Simulation summary

* cluster of 5 Ti atoms on Ag(111), no reaction with the surface: DFT-PBEsol (remark: the same calculation in r2SCAN+rVV10 missed its lab check) energy of the heaped or upright form less the flat-lying form -0.20 eV
* Ca/W co-substituted Pca2₁ HfO2 (Ca on 6.25% of cation sites, W on 6.25% of cation sites), zero pressure, single Hf28Ca2W2O64 SQS realization, uniform (no nucleation or domain walls) switching via Pbcm with through-plane O displacement past the cations: DFT (LDA) (remark: not checked against measurements) switching barrier 150.2 meV per formula unit, energy of the reversed state relative to the start, with the dopants left in place 0.4 meV per formula unit, spontaneous polarization (half the charge switched along c) 67.6 μC/cm²
* the gas-phase dissociative electron attachment e⁻ + CrO2H(OiPr) → CrO2(OiPr)⁻ + H: CCSD(T)//ωB97X-D3(BJ) (remark: not checked against measurements; some of this molecule's thresholds have a large triples correction) thermochemical threshold energy at 0 K 0.22 eV
* amorphous InGaZnO_x (In/Ga/Zn molar ratio 3/1/1), In atom (bonded to 5 O at 2.06 to 2.41 Å), defect-free, melt-quenched sample 7: LAK on r2SCAN geometries (remark: such values missed their lab check, which had only other elements; a learned potential made the glass; the sign means little, as η is near 1) quadrupole coupling C_Q of ¹¹⁵In 233 MHz
* clean Rh(111), band of the scissor of CH2 bonded to C and two Rh (mixed with the antisymmetric deformation of CH3 bonded to C; one mode per cell) at the reacting site before the step Et* + H* → C2H6 (earlier: C2H6 dissociates at a bond to H), cell area 1.0 nm²: r2SCAN+rVV10 share of the named motion in the band 46 %
* OC(O)CC(O)O/Ir(100) adsorption system: r2SCAN+rVV10//rev-vdW-DF2 (remark: the same calculation in rev-vdW-DF2 missed its lab check) formation energy (against H2O(g), CH4(g) and H2(g)) 4.86 eV
* a-Al2O3 between two W(110) contacts (6.2 extra O/nm²), W atom (bonded to 1 H at 1.76 Å and 10 W at 2.62 to 3.21 Å; bonded to the added H; in the electrode's outer plane) at H on O's site (1.5 Å into the amorphous Al2O3 from the electrode's outer plane) in a stack: r2SCAN ΔSCF (remark: atoms' shifts narrowly missed their lab check; one small model of the interface; the stack has a lower, rebuilt form; includes a wider rearrangement of the stack; atoms move off their sites) core-level W 4f binding-energy shift (relative to the same atom without the defect) -0.51 eV
* cubic yttria (Ia-3, no. 206), Fe_Y center, global-minimum configuration found for each charge state: DFT-HSE06 (remark: the supercell may bias an open shell's anisotropy; not checked against measurements) change in formation energy at a hydrostatic volume change of -1.5% (charge 0) -168 meV, change in formation energy at a hydrostatic volume change of +1.5% (charge 0) 160 meV, change in formation energy at -2% biaxial strain in the (001) plane in the most favourable orientation (charge 0) -235 meV, change in formation energy at +2% biaxial strain in the (001) plane in the most favourable orientation (charge 0) 209 meV, change in formation energy at -1% strain under uniaxial stress along [110] in the most favourable orientation (charge 0) -61 meV, change in formation energy at +1% strain under uniaxial stress along [110] in the most favourable orientation (charge 0) 29 meV
* α-cristobalite SiO2(101) at a hydroxyl coverage of 4.9 nm⁻² (one OH per silanol Si), reaction Sn-O-H* + ZrCl4 → Sn-O-ZrCl3* + HCl (next cycle's ligand exchange; following O-H* + SnCl4 → O-SnCl3* + HCl and then O-SnCl3* + H2O → O-SnCl2(OH)* + HCl and then O-SnCl2(OH)* + H2O → O-SnCl(OH)2* + HCl and then O-SnCl(OH)2* + H2O → O-Sn(OH)3* + HCl; the grafted Sn is bonded to one O and one OH of the surface), 1.63 nm² supercell: HSE06-D3(BJ)//r2SCAN+rVV10 with a ωB97M-V cluster correction (remark: r2SCAN+rVV10 missed its lab check on barriers; a lower path may exist; the starting surface has a lower form) activation barrier (from the adsorbed state) 1.02 eV, transition-state energy (relative to the separated reactants) -0.96 eV, reverse barrier (from the adsorbed products) 0.05 eV, overall barrier (largest rise from any state to a later one, desorption included) 1.40 eV
* AlN(10-10), with one F on each top Al and one H on each top N, etch step *Al + *NH + HF(g) + H2O(g) → *Al-F + *NH-H + H2O(g) (HF splitting its H-F bond over Al and NH, with H2O as the proton's relay), 0.93 nm² cell: r2SCAN+rVV10 (remark: the saddle covers only a later part of the step) change in the cell's outward dipole (at the transition state, from the surface before the step) 0.42 e Å
* cluster of 6 Co atoms on the clean rutile TiO2(110) surface, most stable structure located, not reacted with the substrate: r2SCAN+rVV10 (remark: this method missed its lab check; depends on the slab's thickness) binding energy per atom against free atoms (positive if bound) 3.35 eV
* step in which adsorbed NH3 and adsorbed Br react to give adsorbed NH2 and adsorbed HBr on Hf/N-terminated HfN(100): harmonic transition-state theory on RPBE//rev-vdW-DF2 (remark: freeing the products takes more than this barrier; only an estimate, as no saddle converged; a reactant or product has no intact minimum) log10 of the forward rate constant in s⁻¹ (200 °C, per site at unit coverages) -10.2, log10 of the forward rate constant in s⁻¹ (300 °C, per site at unit coverages) -6.4, log10 of the forward rate constant in s⁻¹ (400 °C, per site at unit coverages) -3.7